DFT results

When an O atom (neighbours Ga at 1.81 Å (which has 3 O), Zn at 1.94 Å (4 O), Zn at 1.95 Å (4 O); 2.88 Å from the defect) at an O vacancy (charge +1; the missing O was bonded to 2 Ga and 1 Zn; nearest metals Ga at 1.7 Å, Ga at 1.8 Å, Zn at 3.3 Å, Ga at 3.9 Å and In at 3.9 Å) in low-density amorphous structure of InGaZnO$_4$ at 5.24 grams per cubic centimetre is calculated with HSE06 on r²SCAN geometries (remark: a learned potential made the glass; this form is never the stable one in HSE06), the net s spin on the atom (in its PAW sphere) is 0.005 electrons and the net p spin on the atom (in its PAW sphere) is 0.047 electrons.